DFT results

At the PET-OMat-S (machine-learned potential) level, potassium thallium iodide (KTlI2) in No. 166 (at 4 GPa) shows a volume per atom of 37.5 Å³ per atom.
According to PET-OMat-S (machine-learned potential), Ga2Al5As4Sb3 in No. 160 has a c44 of 29.78 GPa, a VRH Poisson's ratio of 0.254, an empirically estimated Vickers hardness of 4.928 GPa, a longitudinal wave velocity of the polycrystalline aggregate of 4.835 km/s, a transverse acoustic velocity vT in polycrystalline form of 2.777 km/s and a θD^el of 308.7 K.
At the GGA-PBEsol level, intermetallic MnMoRh2 in No. 123 (remark: not the ground state) shows a crystal density of 10.84 g cm⁻³, a ⟨dNN⟩ of 2.649 Å, a unit-cell parameter a of 2.731 Å, a c-axis lattice parameter of 21.98 Å and a ⟨dNN⟩ (Mo site, 12-fold coordination) of 2.723 Å.
At the MACE-MPA-0 (machine-learned potential) level, AgCdGaTe2Se in Cc (+3% biaxial strain in the (100) plane, other dimensions held) shows an energy relative to the unstrained structure of 14.87 meV atom⁻¹ and a direction-averaged in-plane stress σip (positive for tension) of 2.378 GPa.
At the RS-DDH level, Ba5N2SeS in No. 8 shows a calculated band-gap energy of 1.58 eV.
At the r²SCAN level, intermetallic Ti3W in No. 71 shows a bulk modulus B of 140 GPa.
According to TM, K3Rb2AuO2Te in P-4m2 has a calculated band-gap energy of 1.00 eV.
According to r²SCAN, Al7P4Sb3 in No. 146 (-3% biaxial strain in the (11-20) plane) has a conduction-band effective mass of 0.32 m0.
According to HSE06, vanadium nickel silicide (VNiSi) in No. 194 has a volume per atom of 11.7 Å³ per atom.
At the r²SCAN level, strontium palladium germanide (SrPd5Ge2) in No. 71 (at 9 GPa) shows a unit-cell parameter a of 3.864 Å, a lattice parameter b of 7.095 Å, a c-axis lattice parameter of 9.780 Å, a crystal density of 9.477 g cm⁻³, a ⟨dNN⟩ of 2.499 Å and a d_min(Pd–first shell) of 2.406 Å.
At the GGA-PBEsol level, scandium titanium nitride (Sc2TiN3) in No. 65 shows a volume per atom of 10.4 Å³ per atom.
According to r²SCAN+D3(BJ), CF5NS2 in No. 2 (remark: doubtful) has a hole effective mass (harmonic mean over directions) of 5.036 m0.
At the GGA-PBEsol level, Sr2YScAg4Zn4 in No. 12 (+1.12% shear strain between [001] and [010]) shows a DOS within ~0.4 eV of EF of 0.729 states/eV per atom, an energy relative to the unstrained structure of 0.140 meV atom⁻¹ and a τ of 0.203 GPa.
According to GGA-PBEsol, intermetallic PtMn in No. 123 (+0.75% uniaxial strain along [100]) has a magnetic moment of 0.00 μB/atom.
According to rMS-RPBEl, CaAgTeCl in R-3m has a calculated band-gap energy of 2.08 eV.
According to GGA-PBEsol, NaBaAgTiS4 in No. 82 (remark: without LO-TO splitting) has a highest optical phonon frequency at Γ of 410 cm-1.
At the vdW-DF-C09 level, α-CF4 in C2/c shows a conduction-band effective mass of 3.31 m0.
At the HSE12s level, intermetallic SrMg5 in No. 191 shows a bulk modulus B of 30 GPa.
According to HSE06, strontium tin oxide (Sr4Sn3O10) in No. 139 (+1.6% biaxial strain in the (100) plane) has a calculated band-gap energy of 3.28 eV.
At the BEEF-vdW level, YAl in Cmcm shows a volume per atom of 24.5 Å³ per atom.
According to BLYP, SiC2N4 in No. 224 has a volume per atom of 21.5 Å³ per atom.
At the PBEsol+SOC level, CeScNi2Bi2 in P-4m2 shows a calculated band-gap energy of 0.00 eV.
At the rVV10 level, C3H5N3O8 in No. 36 (at 2 GPa) (remark: doubtful) shows a hole effective mass (harmonic mean over directions) of 5.407 m0.
According to HSE06+BSE, Zn4Si3GeO12 in No. 2 (at 10 GPa) has a refractive index n at 589 nm with electron-hole interaction of 1.976.